Computed values

hydroxylated α-cristobalite SiO2(101) (single silanols, 4.9 OH/nm²), band of the bend of OH bonded to Hf and Si (mixed with the Si-O stretch of OH bonded to Si; bend of OH bonded to Si; the higher in wavenumber of 2 such; 2 modes per cell) at the reacting site before the step Hf-O-H* + HfCl4 → Hf-O-HfCl3* + HCl (earlier: HfCl4 binds at O-H and loses Cl as HCl, then H2O replaces the grafted group's Cl with OH, releasing HCl (three times)), 1.6 nm² cell | r2SCAN+rVV10 | share of the assigned vibration in the band 34 %
Si(111) with each topmost Si atom capped by a single OH group, band of the bend of OH bonded to Si (4 modes per cell) at the reacting site after the step O-H* + SiMe3(NMe2) → O-SiMe3* + HNMe2, 1.2 nm² cell | r2SCAN+rVV10 (remark: an idealized termination; the product may have lower forms) | share of the assigned vibration in the band 80 %
bare Ir(111), band of the skeletal bend at CH bonded to two C and Ir (mixed with the C-C stretch of CH3 bonded to C; the lower in wavenumber of 2 such; one mode per cell) at the reacting site after the step Pt(MeCp)Me3 → Pt(MeCp)Me2* + Me*, 1.0 nm² cell | r2SCAN+rVV10 (remark: other bonds also changed, which the equation doesn't show; the product may have lower forms) | share of the assigned vibration in the band 39 %
Ru(0001), with a quarter layer of O in hcp hollows (2×2), band of the twist of CH2 bonded to C and Ru (mixed with the C-C stretch of CH bonded to two C and Pt; bend of CH bonded to two C and Pt; one mode per cell) at the reacting site after the step Pt(MeCp)Me3 → C9H15Pt* + H* (Pt(MeCp)Me3 dissociates at a C-H bond of the ring's methyl), 1.0 nm² cell | r2SCAN+rVV10 (remark: the product may have lower forms) | share of the assigned vibration in the band 33 %
(-111) facet of monoclinic HfO2 hydroxylated to 2.3 terminal and 2.3 bridging OH sites per nm², band of the skeletal bend at Mo bonded to three Cl and three O (mixed with the skeletal bend at Hf bonded to Cl and six O; one mode per cell) at the reacting site after the step O-H* + MoOCl4 → O-MoOCl3* + HCl, 1.3 nm² cell | r2SCAN+rVV10 (remark: other bonds also changed, which the equation doesn't show; the product may have lower forms) | share of the assigned vibration in the band 51 %
bare molybdenum (110) substrate, band of the wag of CH2 bonded to C and three Mo (one mode per cell) at the reacting site before the step Et* → CH2=CH2* + H* (earlier: Et is adsorbed alone), 1.1 nm² cell | r2SCAN+rVV10 | share of the assigned vibration in the band 73 %
β-Si3N4(0001) with 6.0 NH2 and 6.0 NH per nm², band of the scissor of NH2 bonded to Si (mixed with the scissor of NH2 bonded to Hf; scissor of NH2 bonded to Hf and Si; 4 modes per cell) at the reacting site after the step N-HfCl(NH2)2* + NH3 → N-Hf(NH2)3* + HCl (earlier: HfCl4 binds at N-H and loses Cl as HCl, then NH3 replaces the grafted group's Cl with NH2, releasing HCl (twice)), 1.5 nm² cell | r2SCAN+rVV10 (remark: the product may have lower forms) | share of the assigned vibration in the band 61 %
bare W(110), band of the rock of CH3 bonded to C (mixed with the twist of CH2 bonded to C and S; the higher in wavenumber of 2 such; one mode per cell) at the reacting site after the step EtSH → SEt* + H* (EtSH dissociates at a bond to H), 1.1 nm² cell | r2SCAN+rVV10 (remark: the product may have lower forms) | share of the assigned vibration in the band 41 %
hydroxylated α-Al2O3(0001) (15.3 bridging OH/nm²), band of the bend of OH bonded to two Al (mixed with the bend of OH bonded to two Al and Ru; the lower in wavenumber of 2 such; one mode per cell) at the reacting site after the step O-H* + RuCp2 → O-Ru(C5H5)* + CpH, 1.4 nm² cell | r2SCAN+rVV10 (remark: the product may have lower forms; less sure, as it couples to atoms that were held) | share of the assigned vibration in the band 44 %